Q: What does HSE06 on r2SCAN+rVV10 geometries give for a free-standing (011) film of 8 cation layers cut from polar orthorhombic (Pca21) ZrO2 (polar axis c, with 1 × (Cl⁻ added on the positive face and H⁺ added on the negative face) per 38 Å² cell) (remark: this method missed its lab check; sensitive to the arrangement of H; the k-mesh can miss a band edge)?
A: The depth of the bulk valence band maximum below the vacuum level of the positive polar face is 9.56 eV and the bulk-based ionization potential (IP) of the negative polar face is 6.76 eV.

Q: What does r2SCAN+rVV10 give for a free-standing (011) film of 6 cation layers cut from polar orthorhombic (Pca21) HfO2 (polar axis c, with 1 × (F⁻ added on the positive face and O replaced by F on the negative face) per 37 Å² cell) (remark: the same calculation in HSE06 missed its lab check; the k-mesh can miss a band edge)?
A: The depth of the bulk valence band maximum below the vacuum level of the positive polar face is 8.69 eV and the bulk-based ionization potential (IP) of the negative polar face is 6.72 eV.

Q: What does r2SCAN+rVV10 give for a slab model of the orthorhombic Pca21 Hf$_{0.5}$Zr$_{0.5}$O$_{2}$ (001) surface (free-standing, 8 cation layers) (after uptake of 2 H$_{2}$O on each of the two surfaces of a 26 Å² cell, polar axis [001], Hf and Zr occupying alternate planes, face polarity assigned from the original cut) (remark: not checked against measurements; the film left that phase as it relaxed, and what it became depends on the search; sensitive to the arrangement of H; the k-mesh can miss a band edge)?
A: The ionization potential of the positively poled surface is 5.04 eV, the ionization potential of the negatively polarized surface is 5.04 eV, the EA of the positively polarized surface is 0.63 eV, the EA of the negatively polarized surface is 0.63 eV and the calculated E$_{gap}$ (counting any surface states) is 4.40 eV.

Q: What does r2SCAN+rVV10 give for a free-standing TiO$_{2}$(100) thin film (rutile, P42/mnm, 6 cation layers) (cell: 2×2, cell area: 54 Å², H$_{2}$O uptake: 8 per face per cell) (remark: not checked against measurements; some molecules are loosely bound and turn easily; sensitive to the arrangement of H; the k-mesh can miss a band edge)?
A: The ionisation energy (mean of both faces) is 6.36 eV, the χ (mean of both faces) is 3.98 eV and the calculated E$_{gap}$ (counting any surface states) is 2.38 eV.